Calculated properties

## MgAl2 (space group Fd-3m)
anisotropic Eliashberg theory in r2SCAN results
Tc within anisotropic Migdal-Eliashberg theory at the r2SCAN level: 0.6 K

## Ti2InN (space group P63/mmc)
anisotropic Eliashberg theory in r2SCAN results
Tc within anisotropic Migdal-Eliashberg theory at the r2SCAN level: 1.9 K
expt.: superconducting temperature = 7.5 K

## Nd1 Sb2 (space group Cmce)
anisotropic Eliashberg theory in r2SCAN results
Tc within anisotropic Migdal-Eliashberg theory at the r2SCAN level: 0.6 K

## Ti2Pt15Sn3 (space group R-3m)
anisotropic Eliashberg theory in r2SCAN results
Tc within anisotropic Migdal-Eliashberg theory at the r2SCAN level: 0.0 K

## Hf1 N5 Zr5 (space group C2/m)
anisotropic Eliashberg theory in r2SCAN results
Tc within anisotropic Migdal-Eliashberg theory at the r2SCAN level: 5.5 K

## Ti3VSi4 (space group Pm)
anisotropic Eliashberg theory in r2SCAN results
Tc within anisotropic Migdal-Eliashberg theory at the r2SCAN level: 0.1 K

## Pd3 Se4 (space group C2/m)
anisotropic Eliashberg theory in r2SCAN results
Tc within anisotropic Migdal-Eliashberg theory at the r2SCAN level: 0.7 K

## Ti2Ge (space group I4/mmm)
anisotropic Eliashberg theory in r2SCAN results
Tc within anisotropic Migdal-Eliashberg theory at the r2SCAN level: 7.7 K

## B4 Mg1 Sc1 (space group Pmma)
anisotropic Eliashberg theory in r2SCAN results
Tc within anisotropic Migdal-Eliashberg theory at the r2SCAN level: 0.0 K

## As1 Ge1 V6 (space group Pm$\bar{3}$)
anisotropic Eliashberg theory in r2SCAN results
Tc within anisotropic Migdal-Eliashberg theory at the r2SCAN level: 14.3 K

## As1 La1 Na1 O2 Ru1 Te1 Th1 (space group P4/nmm)
anisotropic Eliashberg theory in r2SCAN results
Tc within anisotropic Migdal-Eliashberg theory at the r2SCAN level: 2.3 K

## Bi2 Pb3 Pd1 (space group P4/nmm)
anisotropic Eliashberg theory in r2SCAN results
Tc within anisotropic Migdal-Eliashberg theory at the r2SCAN level: 6.4 K